Calculated properties

Na2UO4 [Cmmm] / PBEsol (remark: without LO-TO splitting) / top optical phonon 683 cm⁻¹
Ag7Ge [Fm-3m], -0.5% equibiaxial strain in (001) / PET-OMAD-S (machine-learned potential) / volume 16.7 Å³ per atom
MgCdZn2O4 [Cmmm] / rSCAN / calculated smallest direct gap 1.495 eV
NbCu2 [I4/mmm], in the MoCu2 lattice / optB88-vdW / density of states within about 0.2 eV of the Fermi level 0.633 states/eV per atom / mean Fermi velocity 5.823 10⁵ m/s
Bi2CN2O2 [P-3m1] / PBEsol / volume 15.5 Å³ per atom
Ba2ZnSeO6 [Fm-3m] / HSEsol / calculated smallest direct gap 1.577 eV
Ta6FeP2 [P-62m], shear strain of +3.38% between the [1-100] and [11-20] directions / TM / density of states within about 0.2 eV of the Fermi level 0.690 states/eV per atom
Al4BPAs4 [Imm2] / TPSS / calculated smallest direct gap 0.774 eV